gaseous Zn(OAc), name: (acetato)zinc
functional: G0W0@ωB97X-D3(BJ)//ωB97X-D3(BJ)
remark: not checked against measurements
electron binding energy of occupied level 1, numbered downward from the highest with degenerate levels taken together: 8.2 eV
electron binding energy of occupied level 2, numbered downward from the highest with degenerate levels taken together: 10.6 eV
electron binding energy of occupied level 3, numbered downward from the highest with degenerate levels taken together: 10.9 eV
electron binding energy of occupied level 4, numbered downward from the highest with degenerate levels taken together: 11.2 eV
electron binding energy of occupied level 5, numbered downward from the highest with degenerate levels taken together: 11.9 eV
electron binding energy of occupied level 6, numbered downward from the highest with degenerate levels taken together: 12.4 eV

Si_C defect near the SiO<sub>2</sub>/4H-SiC(11-20) interface after nitridation of the SiO<sub>2</sub>, 5.3 Å into the 4H-SiC from interface 2, at a site bonded to 4 Si, Fermi level at the VBM of 4H-SiC, against Si and graphite
functional: HISS
remark: one site in one model; not checked against measurements
defect formation energy in charge state +2: 4.00 eV
defect formation energy in charge state +1: 3.91 eV
defect formation energy in charge state 0: 4.31 eV

aqueous equilibrium [Ce(C2HO4)(H2O)8]³⁺ ⇌ [Ce(C2O4)(H2O)6]²⁺ + 2 H2O + H⁺, ligand, in any protonation state: oxalate
functional: LC-ωPBE-D3(BJ)/SMD//B3LYP-D4 with no outer waters and a literature proton hydration energy
remark: the same calculation in ωB97M-V/SMD missed its lab check; the method's mean absolute error on like measurements is 4.1 log units
negative base-10 logarithm of the acid dissociation constant at 25 °C: -13.1

OsAl (Pm-3m), free-standing 0.42 nm thick (110) film, 2 atomic layers
functional: DFT-r2SCAN
optimized spacing between layers 1 and 2, counted from the top surface: 2.161 Å

4H-SiC (P63mc), Cl on C's site next to Ga on Si's site, 4H polytype, charge +1, spin 1/2, on the hexagonal site of C and the hexagonal site of Si, about Cs symmetry, nucleus: Cl with 3 Si at 2.22 to 2.47 Å and 1 Ga at 2.36 Å, part of the defect, 2.47 Å from the atom with the most spin
functional: DFT-HSE06
remark: the isotropic part lacks core polarization; in a test radical the isotropic part was over 25% off the all-electron value
³⁵Cl A-tensor eigenvalue with the smallest absolute value: 63.1 MHz
³⁵Cl principal hyperfine coupling constant of intermediate magnitude: 63.5 MHz
³⁵Cl principal hyperfine coupling constant of largest magnitude: 68.8 MHz

MgO (Fm-3m), Na on Mg's site next to Na on Mg's site, charge -1, spin 1/2, about C2v symmetry, nucleus: O with 4 Mg at 2.00 to 2.07 Å and 2 Na at 2.21 Å, 3.37 Å from the atom with the most spin
functional: PBEsol on HSE06 geometries
remark: HSE06, which gave the structure, may spread the hole too far
¹⁷O isotropic hyperfine coupling constant: -2.22 MHz
A<sub>dip</sub>(¹⁷O) (A∥ = A<sub>iso</sub> + 2A_dip): -10.4 MHz
¹⁷O C<sub>Q</sub>: -0.52 MHz
spin density integrated over the atom's Voronoi cell: 0.070 electrons

clean Cu(111) + 6.1 Cl/nm², recoil ejection of CuCl from the surface, kick along the outward normal to the group CuCl as a whole with ligands that it shared with its neighbours, which has 9 Cu-Cu and 2 Cl-Cu bonds to the surface and whose Cu lies 1.86 Å below the highest atom, 0.66 nm² cell at 0 K
functional: r2SCAN molecular dynamics
remark: this method missed its lab check on differences between elements' cohesive energies; it passes close to another atom; the threshold for a recoil of one of its atoms alone could be quite different
threshold recoil energy: 6.59 eV
E<sub>th</sub>(recoil)/E<sub>removal</sub>(frozen atoms): 1.39

acid hydrolysis of the Si–N bond in the SiCN cluster model SiF<sub>3</sub>-N(CH<sub>3</sub>)<sub>2</sub> by aqueous H<sub>3</sub>O⁺, associative pathway, 3 additional explicit waters, etchant concentration 1 mol/L
functional: PBE0-D3(BJ)/SMD//B3LYP-D4
remark: this method missed its lab check; the change with temperature is unreliable; ωB97M-V's Si-N barriers are far below those from measured etch rates
log₁₀(k<sub>TST</sub>/s⁻¹) per bond (80 °C, [etchant] = 1 M): 4.1
log₁₀(k<sub>TST</sub>/s⁻¹) per bond (160 °C, [etchant] = 1 M): 4.1

SiH<sub>2</sub>I<sub>2</sub>* on Si-terminated NiSi<sub>2</sub>(111) precovered by CH<sub>2</sub>CHCH<sub>2</sub>* at 5.2 nm⁻², surface cell area 1.15 nm²
functional: rev-vdW-DF2
remark: the surface itself rearranges; the layer has a lower arrangement that the search missed; the search may have missed a lower arrangement of the layer
d(I–Si) in the adsorbate: 2.46 Å
d(Si–H) in the adsorbate: 1.49 Å

gaseous Ru(OAc), name: (acetato)ruthenium
functional: G0W0@ωB97X-D3(BJ)//ωB97X-D3(BJ)
remark: not checked against measurements
electron binding energy of occupied level 1, numbered downward from the highest with degenerate levels taken together: 7.8 eV
electron binding energy of occupied level 2, numbered downward from the highest with degenerate levels taken together: 8.1 eV
electron binding energy of occupied level 3, numbered downward from the highest with degenerate levels taken together: 9.2 eV
electron binding energy of occupied level 4, numbered downward from the highest with degenerate levels taken together: 9.6 eV
electron binding energy of occupied level 5, numbered downward from the highest with degenerate levels taken together: 10.2 eV
electron binding energy of occupied level 6, numbered downward from the highest with degenerate levels taken together: 10.8 eV

polar orthorhombic Hf<sub>0.5</sub>Zr<sub>0.5</sub>O<sub>2</sub> (space group Pca2₁), +3% biaxial strain relative to the polar phase's (011) plane, lowest-energy orientation for this phase, one Hf<sub>16</sub>Zr<sub>16</sub>O<sub>64</sub> SQS cell
functional: r2SCAN+rVV10
mean Bader net atomic charge on hafnium: 2.73 e
mean Bader net atomic charge on zirconium: 2.69 e
mean Bader net atomic charge on oxygen: -1.36 e

theta-Al<sub>2</sub>O<sub>3</sub> (C2/m, #12), Mg–vacancy defect pair (Mg<sub>Al</sub>–Vac<sub>O</sub>), charge-state-specific ground-state geometry
functional: DFT-r2SCAN
remark: not checked against measurements
lowest principal value of the force dipole tensor at defect charge q = +1, Fermi level at the top of the valence band (positive when it dilates the crystal): 3.5 eV
middle of the three eigenvalues of the elastic dipole P, charge state q = +1, Fermi level pinned at the VBM, P > 0 for expansion: 4.5 eV
most positive principal value of the elastic dipole tensor for charge state +1, Fermi level pinned at the VBM (positive for an expansive defect): 13.2 eV

reactant complex of the gas-phase ligand exchange CoCp2 + Al(CH3)3 → Co(CH3)Cp + Al(CH3)2Cp, S = 1/2
functional: ωB97X-D3(BJ)
entropy change from the isolated reactants at 298 K and 1 bar: -163.3 J/(mol K)
net Hirshfeld charge on the first reactant moiety: 0.25 e
integrated spin density on the atoms of reactant 1: 0.98

(110)-oriented Si slab terminated with one H per top atom and then given 2.4 F-for-H substitutions per nm², recoil ejection of F from the surface, outermost F coordinated to 1 Si of the surface, kicked straight out along the normal, lateral cell area 1.25 nm², 0 K
functional: HSE06 on r2SCAN geometries
remark: the same calculation in r2SCAN missed its lab check on differences between elements' cohesive energies
rigid dissociation energy for loss of neutral F (no atoms relaxed): 5.68 eV

α-As<sub>2</sub>Te<sub>3</sub> (C2/m, #12), Mn interstitial defect, chemical potentials referenced to the elemental phases
functional: r2SCAN+rVV10 with HSE06 band edges
remark: a lower state may be missing; not checked against measurements
formation energy for E<sub>F</sub> in the middle of the band gap: -0.33 eV
preferred defect charge q with the electron chemical potential at mid-gap: 2 e

t-ZrO<sub>2</sub>:Sc (P42/nmc) with 12.5% Sc on the cation sublattice and 3.12% charge-compensating V_O on the O sublattice, 0% biaxial strain relative to the polar phase's (001) plane, lowest-energy orientation for this phase, one Zr<sub>28</sub>Sc<sub>4</sub>O<sub>62</sub> SQS cell
functional: r2SCAN+rVV10
volumetric mass density: 5.756 g cm⁻³
effective phonon frequency of the polar modes: 233 cm⁻¹

the gas-phase abstraction Cu(iPr-amd) + O → Cu(CH3CH(CH3)NC(CH2)NCH(CH3)CH3) + OH, iPr-amd: N,N'-diisopropylacetamidinate
functional: ωB97X-D3(BJ)
Hirshfeld charge of Cu in the first product: 0.37 e
length of the newly formed O–H bond in the second product: 0.98 Å
MBO(O–H) for the new bond in the second product: 0.99
Hirshfeld charge on O in the second product: -0.17 e

gaseous Cr(CO)5(NH3)⁻, doublet, in loosely held pieces, anion of: amminepentacarbonylchromium
functional: ωB97X-D3(BJ)
distance between the closest pair of chromium and carbon atoms: 1.815 Å
Cr–N interatomic distance: 3.546 Å

the reaction AlH2(iPr-amd)* → AlH(iPr-amd)* + H* on Al/Cu-terminated η2-CuAl(001) (axes b < c < a), iPr-amd: N,N'-diisopropylacetamidinate
functional: harmonic transition-state theory on rev-vdW-DF2
remark: this method missed its lab check on barriers
log10 of the forward rate constant in s⁻¹ at 200 °C: 3.6
log10 of the forward rate constant in s⁻¹ at 300 °C: 5.4
log10 of the forward rate constant in s⁻¹ at 400 °C: 6.6
log10 of the reverse reaction rate per site in s⁻¹ at unit coverages and 300 °C: 5.5
reactive sticking coefficient at 300 °C (log10): 0.0

inward hopping of N at the Si termination of ZrSi<sub>2</sub>(021), axes c < a < b, the most weakly bound atom of an adsorbed layer of 4.9 N atoms/nm² (3 per cell), with the others left on the surface, from its most stable site up to 2.58 Å deep to that 2.58 to 5.16 Å deep
functional: r2SCAN+rVV10 on rescaled rev-vdW-DF2 geometries
remark: not checked against measurements; a lower route may have been missed
overall energy barrier without zero-point correction: 2.50 eV

amorphous Ga-Zn oxide (Ga:Zn = 5:1), O atom (bonded to 3 Ga; 2.07 Å from the defect) at an O vacancy (charge 0; the missing O was bonded to 3 Ga; nearest metals Ga at 1.5 Å, Ga at 1.6 Å, Ga at 2.3 Å, Ga at 3.4 Å and Ga at 3.4 Å)
functional: LAK on r2SCAN geometries
remark: such values missed their lab check; a learned potential made the glass
¹⁷O quadrupole coupling constant (C_Q): 5.39 MHz

displacement of 2 H<sub>2</sub>O from [VO(H<sub>2</sub>O)<sub>5</sub>]²⁺(aq) by C<sub>2</sub>H<sub>4</sub>NO<sub>2</sub>⁻(aq) to form [VO(C<sub>2</sub>H<sub>4</sub>NO<sub>2</sub>)(H<sub>2</sub>O)<sub>3</sub>]⁺(aq), ligand, in any protonation state: glycinate
functional: ωB97M-V/C-PCM//B3LYP-D4 with no outer waters
remark: the same calculation in ωB97M-V/SMD missed its lab check
decadic logarithm of the complexation constant at 25 °C: 26.5

(CH<sub>3</sub>)<sub>3</sub>CNH<sub>2</sub>* dissociation to CH<sub>3</sub>C(CH<sub>2</sub>)(CH<sub>3</sub>)NH<sub>2</sub>* + H* on CO/Mo(110) with 10.7 CO species/nm², surface cell area 1.12 nm²
functional: r2SCAN+rVV10//rev-vdW-DF2
remark: the same calculation in rev-vdW-DF2 missed its lab check on clean surfaces' barriers
forward activation barrier from the adsorbed reactant: 0.27 eV

SiH4 adsorbed on Si-terminated CoSi2(111) precovered with 9.9 Cl per nm², 1.12 nm² cell
functional: r2SCAN+rVV10//rev-vdW-DF2
remark: the same calculation in rev-vdW-DF2 missed its lab check on clean surfaces; the surface itself rearranges; the layer has a lower arrangement that the search missed; may include a further rebuilding of the surface
ΔE<sub>ads</sub> (negative for stable adsorption): -0.18 eV
E<sub>ads</sub> − E<sub>ads</sub>(clean surface), positive if weaker: 0.02 eV

Na-substituted CaTiO<sub>3</sub> perovskite (2 Na replacing Ca, 1 O vacancy, 8-f.u. cell), most favorable arrangement found, cell and ions relaxed, space group P1, pseudo-cubic axes with a ≤ b ≤ c, monodomain fixed-strain response at 0 K
functional: DFT-PBEsol
remark: the same calculation in r2SCAN+rVV10 missed its lab check; the perovskite cell's tilts and polarity may come from its cation order; the cell is polar, so this may be a frozen ferroelectric's response; r2SCAN+rVV10 overestimates undoped CaTiO3's permittivity
average static dielectric constant: 94.7
static dielectric constant ε<sub>0</sub> in the a direction: 93.4
static dielectric tensor component ε<sub>bb</sub>: 61.1
static permittivity ε<sub>c</sub>: 130

Ir(111), with a quarter layer of O in fcc hollows (2×2), C atom (bonded to 2 H and 2 C; one of 2 alike) of intact adsorbed (1,3-cyclohexadiene)(methylcyclopentadienyl)iridium, coverage 0.98 per nm²
functional: r2SCAN ΔSCF on r2SCAN+rVV10 geometries
remark: not checked against measurements; partly dissociated, with a bond stretched by over 18%; a bond of the surface opens
core-level C 1s binding-energy shift (relative to C bonded to 2 H and 2 C in gaseous Ir(MeCp)(chd), after adding the adsorbate-free surface's work function): 0.76 eV
initial-state part of the C 1s shift (relative to C bonded to 2 H and 2 C in gaseous Ir(MeCp)(chd), after adding the adsorbate-free surface's work function): 2.34 eV

amorphous mixed oxide of indium, gallium and zinc in the atomic proportions 1:2:1, Zn atom (neighbours O at 1.82, 1.88 and 1.94 Å; nearest metal Ga at 2.72 Å; 3.38 Å from the defect) at an O vacancy (charge +2; the missing O was bonded to 1 In, 1 Ga and 2 Zn; nearest metals Ga at 2.5 Å, In at 2.6 Å, Zn at 2.6 Å, Zn at 3.4 Å and Ga at 3.5 Å)
functional: LAK ΔSCF on r2SCAN geometries
remark: not checked against measurements; a learned potential made the glass; without the cell's charged background, about 0.2 eV higher per unit of positive charge
Zn 2p XPS binding energy shift vs. the mean over Zn atoms in the defect-free film: 1.10 eV

cubic InP (F-43m, #216), Ga<sub>i</sub> migration, path: the lowest for long-range travel, charge +3
functional: DFT-HSE06
remark: the same calculation in r2SCAN missed its lab check
lowest eigenvalue of the saddle-point elastic dipole tensor relative to the orientation-averaged ground state (positive for lattice expansion): 1.0 eV
middle principal value of the elastic dipole difference between the transition state and the orientational average of the ground state, positive for expansion: 5.4 eV
max. principal value of the migration dipole tensor, transition state minus orientational average of the ground state (> 0 for expansion): 6.1 eV

ordered Ga<sub>0.125</sub>Al<sub>0.875</sub>N (Cm, #8), Pt interstitial defect, alloy with an ordered atomic arrangement
functional: DFT-r2SCAN
closest platinum–nitrogen distance, charge state +4: 2.09 Å
closest platinum–nitrogen distance, charge state +3: 2.15 Å
closest platinum–nitrogen distance, charge state +2: 1.90 Å
closest platinum–nitrogen distance, charge state +1: 1.95 Å
closest platinum–nitrogen distance, charge state 0: 1.99 Å
closest platinum–nitrogen distance, charge state -1: 2.02 Å

one N atom replacing one O atom in amorphous In-Zn oxide (In:Zn atomic ratio 1:2), O position, pre-defect bond distances (Å): 2.00 (Zn), 2.08 (In), 2.09 (Zn), 2.09 (In)
functional: HSE06 (relaxed in HSE06)
remark: a learned potential made the glass; not checked against measurements, and a related check on crystals missed; one site in one model; may include the glass's own relaxation; includes a lasting rearrangement of the glass
transition level ε(+1/0) measured down from the CBM: -0.31 eV
transition level ε(+1/0) measured from the VBM: 2.45 eV

adsorbed Al(Me-amd)(CH<sub>3</sub>)<sub>2</sub> on RuAl(110) with Al/Ru termination, Me-amd: N,N'-dimethylacetamidinate
functional: rev-vdW-DF2
remark: some starts fell apart, so it may be short-lived
adsorption-induced change in zero-point energy: 0.04 eV
net Bader charge of the adsorbate: -0.11 e
ΔΦ<sub>ads</sub> at an area of 1.01 nm² per adsorbate: -1.35 eV
ω<sub>max</sub> of the adsorbate (harmonic): 3065 cm⁻¹

h-BN (P6<sub>3</sub>/mmc, #194), Be–Be defect pair (Be<sub>B</sub>–Be<sub>B</sub>), q=-1, S=1/2, approx. C2, expt. lattice
functional: r2SCAN on HSE06 geometries
sum of B atomic spin populations: 0.02 electrons
sum of Be atomic spin populations: 0.03 electrons
sum of N atomic spin populations: 0.95 electrons